Calculated properties

| Compound | Symmetry | Case | Functional | Remark | Result | experiment |
|---|---|---|---|---|---|---|
| Zn2As2O7 | #12 | - | PBEsol0 | - | theoretical band-gap energy 4.63 eV | - |
| Pb5S2Se2Te | #160 | +2% [0001] uniaxial strain | HISS | without LO-TO splitting | highest phonon wavenumber at q = 0 (without LO–TO splitting) 230 cm-1 | - |
| FeIn3 | #136 | - | PBEsol+SOC | - | theoretical band-gap energy 0.23 eV | - |
| ordered In0.25Al0.75P | #38 | - | PET-OMat-S (machine-learned potential) | - | mean atomic volume 22.1 Å^3/atom | - |
| Y5RuAl4 | #123 | - | PET-MAD-S 1.6 (machine-learned potential) | without LO-TO splitting | highest phonon wavenumber at q = 0 (without LO–TO splitting) 244 cm-1 | - |
| TiNbZn2 | #123 | - | HSE12 | - | mean atomic volume 15.6 Å^3/atom | - |
| BaLaIr2Ge6 | #38 | - | LDA | - | formation enthalpy -0.68 eV atom⁻¹ | - |
| HfZrSnS6 | #146 | at 2 gigapascals | r²SCAN+SOC | - | theoretical band-gap energy 0.59 eV | - |
| Ca4TeO3 | Pm-3m | - | HSE | doubtful: it includes the strain energy of another functional's geometry | formation enthalpy -2.02 eV atom⁻¹ | - |
| CoPt2NiAl4 | Cmmm | - | GGA-PBEsol | - | formation enthalpy -0.78 eV atom⁻¹ | - |
| CsKBi2O4 | C2 | - | LDA | - | formation enthalpy -1.40 eV atom⁻¹ | - |
| Hf6Nb2WIn3 | Cmmm | - | r²SCAN | without LO-TO splitting | highest phonon wavenumber at q = 0 (without LO–TO splitting) 195 cm-1 | - |
| ordered CdS0.5Te0.5 | #160 | - | GGA-PBEsol | - | softest optical mode frequency at q = 0 (negative if unstable) 32.71 cm-1; isotropic average of the lattice thermal conductivity tensor at 300 K 4.610 W m⁻¹ K⁻¹; κ_L perpendicular to c at 300 K 4.718 W m⁻¹ K⁻¹; lattice thermal conductivity κ_L along c at 300 K 4.396 W m⁻¹ K⁻¹; isotropic average of the lattice thermal conductivity tensor at 300 K in the absence of isotopic disorder 4.687 W m⁻¹ K⁻¹ | - |
| CdZn4S3Te2 | #160 | at 4 gigapascals | GW (G0W0@r²SCAN) | - | theoretical lowest direct band-gap energy E_dir 1.562 eV | - |
| FeRh2In | #123 | at 12 gigapascals | SCAN | - | net magnetic moment μ 1.13 μB per atom | - |
| SbTe2 | #12 | - | r²SCAN+D3(BJ) | - | softest optical mode frequency at q = 0 (negative if unstable) 16.67 cm-1 | - |
| TiTaNbIr | F-43m | - | HSE | - | bulk elastic modulus 228 GPa | - |
| IrPtGeSi | #31 | - | r²SCAN | - | mean atomic volume 15.2 Å^3/atom | - |
| InAuZrCl6 | P3m1 | - | LDA | - | orientationally averaged electronic relative permittivity ε_r,∞ 4.024; directionally averaged long-wavelength refractive index 2.006 | - |
| CuInSe2 | #160 | - | PET-OMAD-S (machine-learned potential) | - | bulk elastic modulus 56 GPa | CuInSe2 (chalcopyrite, I-42d): bulk modulus 53.6 GPa |
| NbRhCu4 | #216 | at 6 gigapascals | HSE12 | - | softest optical mode frequency at q = 0 (negative if unstable) 92.07 cm-1 | - |
| TiCuZnAl | #216 | lattice fixed to that of TiPdZnAl | r²SCAN | - | theoretical band-gap energy 0.00 eV | - |
| ZnGa2O4 | Cmcm | - | HSE06+BSE | - | RI at 589 nm (incl. excitons) 2.059 | ZnGa2O4 (spinel, Fd-3m): refractive index 2.074 (single crystal, at 300 nm, ellipsometry) |
| Sc2RuP | #38 | - | LDA | - | mean atomic volume 16.6 Å^3/atom | - |